Computed values

[r2SCAN on HSE06 geometries] wurtzite GaN, manganese-scandium pair (Mn_Ga–Sc_Ga), charge -1, spin 5/2, about Cs symmetry, nucleus: Sc with 4 N at 2.02 to 2.07 Å, part of the defect, 3.2 Å from the atom with the most spin (remark: transition-metal guests' couplings missed their lab check): scandium-45 isotropic hyperfine constant = 0.27 MHz, b(⁴⁵Sc) (where A∥ = a + 2b) = 0.46 MHz
[optB86b-vdW on r2SCAN geometries] NiSi2 (#225), tantalum at the silicon position (remark: not checked against measurements): dissolution energy of Ta with elemental bulk Ta and Si as reference states = 0.75 eV
[rev-vdW-DF2] MoO2(acac)2* → MoO(acac)2* + O* on Mo(110) with 11.4 Si/nm² preadsorbed, 1.75 nm² cell, acac: acetylacetonate (remark: this method missed its lab check on clean surfaces' barriers; the surface itself rearranges; only an estimate, as no saddle converged; it binds differently on the clean surface): ΔΔE_TS (covered − clean, each vs. gas phase) = 3.97 eV
[HSE06] O vacancy with added NH near the interface of nitrided SiO2 on the polar faces of 4H-SiC, nitrided a-SiO2 on 4H-SiC(0001), Si face, interface 1, 0.9 Å into the SiO2 (remark: one site in one model; the passivant doesn't stay bonded at the defect): total spin magnetisation in charge state 0 = 0.00 μB
[HSE06-D3(BJ)//r2SCAN+rVV10 with a ωB97M-V cluster correction] H/Si(110) at a coverage of one H on every top-layer Si atom, etch step (*Si)Si(OH)3 + H2O(g) + NH3(g) → *SiH + NH3(g) + Si(OH)4(g) (H2O breaking the last Si-Si back bond, with NH3 as the proton's relay; once the site has reacted with 2 H2O), simulation box with 1.25 nm² in-plane area (remark: not checked against measurements; may include the relief of strain in an etched pit): overall reaction energy (isolated reactants to isolated products) = -2.46 eV, reaction energy ΔEr (free reactants to adsorbed products, desorption excluded) = -3.23 eV, ΔE_des for removal of both gas-phase products = 0.77 eV
[RPBE ΔSCF on r2SCAN+rVV10 geometries] adsorbate-free Ti(0001), C atom (in C5H7O; bonded to 3 H and C; one of 2 alike) of reacted acetylacetone (enol) (split into C5H7O (on Ti), O (on Ti) and H (on Ti)), surface coverage 0.84 nm⁻² (remark: its lab check passed, but had no case like this; other products may be lower): EB(C 1s) (EF = 0, calibrated to one experimental line) = 284.82 eV
[rev-vdW-DF2] bare rutile GeO2(110), ordered monolayer of the carboxylic acid C13H26O2 (R-COOH → RCOO* + H*, R = dodecyl, H* on a surface anion), 3.74 molecules per nm², 2 per cell (remark: this kind of calculation missed its lab check; sensitive to the slab's thickness): film thickness from the topmost atom of the uncoated substrate to the topmost atom of the monolayer, ignoring hydrogen = 11.7 angstrom
[LAK on r2SCAN geometries] amorphous indium gallium oxide with an atomic In:Ga ratio of 1:2, O atom (bonded to 3 In and 1 Ga; 3.81 Å from the defect) at an O vacancy (charge 0; the missing O was bonded to 3 Ga; nearest metals Ga at 1.5 Å, Ga at 1.5 Å, Ga at 2.4 Å, Ga at 3.0 Å and Ga at 3.0 Å) (remark: such values missed their lab check; a learned potential made the glass; the sign means little, as η is near 1): ¹⁷O quadrupole coupling C_Q (eQV_zz/h) = 1.66 MHz
[HSE06 ΔSCF] La-doped HfO2/SiO2 gate stack on Si(001), Si atom (bonded to 1 B at 2.08 Å and 3 Si at 2.38 to 2.46 Å; bonded to the added B; 1.6 Å into the Si from the Si/SiO2 interface at the channel's lower face) at a Si dangling bond (backed by two Si and one O) with B in place of the Si (charge 0; 1.0 Å into the Si from the Si/SiO2 interface at the channel's lower face) in a stack (remark: atoms' shifts narrowly missed their lab check; one small model of the interface; the frozen core made Si's shifts 12% too large in test molecules): Si 2p BE shift vs. the same atom without the defect = -0.04 eV
[PBEsol ΔSCF on r2SCAN+rVV10 geometries] adsorbate-free Ru(0001), O atom (bonded to C and Ru; O-C 1.25 Å, O-Ru 2.11 Å) of intact adsorbed Ru(acac)3, surface coverage 0.63 nm⁻² (remark: its lab check passed, but had no case like this; partly dissociated, with a bond stretched by over 18%): EB(O 1s) (EF = 0, calibrated to one experimental line) = 531.06 eV
[LAK ΔSCF on r2SCAN geometries] m-phase ZrO2(010) film between TiN(001) contacts with 5.5 added oxygen atoms per square nanometer, N atom (bonded to 1 B at 1.44 Å and 5 Ti at 2.12 to 2.43 Å; bonded to the added B; in the electrode's outer plane) at interstitial B (1.2 Å outside the electrode's outer plane) in a stack (remark: atoms' shifts narrowly missed their lab check; one small model of the interface; includes a wider rearrangement of the stack): N 1s core-electron binding energy (CEBE) from the Fermi level, with one-line calibration to experiment = 397.06 eV, N 1s core-level shift relative to the mean binding energy inside the defect-free electrode = -0.05 eV
[HSE06 on r2SCAN geometries] amorphous InGaZnO4 of low density (5.53 g/cm³), Zn atom (bonded to 4 O; 2.45 Å from the defect) at an O vacancy with one H 4.3 Å away (charge +1; as H on metal; the missing O was bonded to 3 Ga and 1 Zn; the metals nearest to the vacant site are Ga at 2.1 Å, Zn at 2.2 Å, Ga at 2.4 Å, Ga at 2.5 Å and Ga at 3.1 Å) (remark: such values missed their lab check; a learned potential made the glass; the structure isn't a minimum in HSE06): zinc-67 quadrupolar coupling C_Q = 20.4 MHz